First-principles data

HSE gives Au₃Ag [#65] (remark: doubtful) a density of states within about 0.4 eV of the Fermi energy of 0.225 states/eV per atom.
HSE predicts that Fe3CoPd2Ni6 [Pm] has a density of states within about 0.4 eV of the Fermi energy of 0.229 states/eV per atom, a spin polarization around the Fermi energy of -15.47 % and a largest single-site spin moment (m_max) of 3.558 Bohr magnetons.
GGA-PBEsol predicts that cubic Laves phase TaCr₂ has a density of states within about 0.4 eV of the Fermi energy of 1.058 states/eV per atom.
GGA-PBEsol gives a neutral Ag-on-Sc antisite in Sc2AgGa [P4/mmm] (32-atom cell) a density of states within about 0.4 eV of the Fermi energy of 0.739 states/eV per atom.
HSE predicts that Hf2Ir2CoNiAl2 [P-4m2] has a density of states within about 0.4 eV of the Fermi energy of 0.336 states/eV per atom, a spin polarization around the Fermi energy of 32.78 % and a largest single-site spin moment (m_max) of 1.695 Bohr magnetons.
HSE predicts that BaCaZn₂Sn₂ [#164] has a density of states within about 0.4 eV of the Fermi energy of 0.139 states/eV per atom.
rev-vdW-DF2 gives HfNbV₂C₄ [#160] a density of states within about 0.4 eV of the Fermi energy of 0.415 states/eV per atom.
HSE predicts that S_O in CuRh₂O₄ [#227] (1 in 16) has a density of states within about 0.4 eV of the Fermi energy of 0.010 states/eV per atom, a total spin magnetic moment of the cell of 4 Bohr magnetons and a largest single-site spin moment (m_max) of 0.723 Bohr magnetons.
HSE predicts that Sc substituting for Ca (next to 12 Al and 4 Ca) in Ca3YAl8 [P3m1] (1 in 9) has a density of states within about 0.4 eV of the Fermi energy of 0.447 states/eV per atom.
r²SCAN+SOC gives Zr₃Pd₂Zn₇ [#12] a density of states within about 0.4 eV of the Fermi energy of 0.794 states/eV per atom.
MS-PBEl predicts that neutral Va_Ge in NbWGeSi₃ [#99] (24-atom cell) has a density of states within about 0.4 eV of the Fermi energy of 0.424 states/eV per atom.
optB88-vdW gives Ta₂Au [#69] a density of states within about 0.4 eV of the Fermi energy of 0.650 states/eV per atom.
DFT-LDA predicts that Pt5Se7STe2 [P-1] (far pair) has a density of states within about 0.4 eV of the Fermi energy of 0.295 states/eV per atom.
GGA-PBEsol gives GeSbTe₃ [#12] a density of states within about 0.4 eV of the Fermi energy of 0.386 states/eV per atom.
rev-vdW-DF2 gives ZrRu₁₇ [#187] (far pair) a density of states within about 0.4 eV of the Fermi energy of 0.898 states/eV per atom.
GGA-PBEsol gives Ca₃MgN [#221] a density of states within about 0.4 eV of the Fermi energy of 0.690 states/eV per atom.
HSE gives a neutral H interstitial in GaAlBi2 [R3m] (28-atom cell) a density of states within about 0.4 eV of the Fermi energy of 0.107 states/eV per atom.
GGA-PBEsol predicts that Hf substituting for Zr (next to 6 N) in Zr3Ti3C2N4 [Pmm2] (8.33% Hf) has a density of states within about 0.4 eV of the Fermi energy of 0.326 states/eV per atom.
DFT-LDA gives Sb substituting for Sn (site 2 of 2) in AgCu5Sn2 [Pmm2] (12.5% Sb) a density of states within about 0.4 eV of the Fermi energy of 0.244 states/eV per atom.
MS-B86bl gives BaMgAl3 [I-4m2] a density of states within about 0.4 eV of the Fermi energy of 0.341 states/eV per atom.
DFT-LDA predicts that La_Sc in rock-salt scandium monosulfide [#225] (1 in 16) has a density of states within about 0.4 eV of the Fermi energy of 0.576 states/eV per atom.
MS-PBEl predicts that As_Pt in PtIn₂ [#225] (1 in 8) has a density of states within about 0.4 eV of the Fermi energy of 0.325 states/eV per atom.
HSE predicts that Sn_W in tungsten (1 in 54) (remark: doubtful) has a density of states within about 0.4 eV of the Fermi energy of 0.356 states/eV per atom.
GGA-PBEsol gives B_S in Co₂AgS₄ [#141] (1 in 16) a density of states within about 0.4 eV of the Fermi energy of 0.475 states/eV per atom.
WC gives Sc₄Pt₂PdAg [#166] a density of states within about 0.4 eV of the Fermi energy of 0.723 states/eV per atom.
r²SCAN predicts that Ag₄CuNiAl₂Te₈ [#5] has a density of states within about 0.4 eV of the Fermi energy of 0.577 states/eV per atom.
r²SCAN predicts that neutral Mg_Pt (next to 4 Mg and 8 Pt) in MgPt₂ [#141] (24-atom cell) has a density of states within about 0.4 eV of the Fermi energy of 0.397 states/eV per atom.
r²SCAN predicts that neutral La_Ca in CaLaZn [#107] (27-atom cell) has a density of states within about 0.4 eV of the Fermi energy of 0.921 states/eV per atom.
v2-sregTM predicts that a neutral S-on-W antisite in Ta2WMoS8 [P3m1] (48-atom cell) has a density of states within about 0.4 eV of the Fermi energy of 0.411 states/eV per atom.
r²SCAN gives FeAlGe [#131] a density of states within about 0.4 eV of the Fermi energy of 0.605 states/eV per atom.
HSE gives Si_Ge (site 2 of 3) in ordered Sn₀.₄Ge₀.₆ [#12] (1 in 18) a density of states within about 0.4 eV of the Fermi energy of 0.052 states/eV per atom.
r²SCAN gives Mg3Sc12Zr [P4/mmm] a density of states within about 0.4 eV of the Fermi energy of 1.461 states/eV per atom.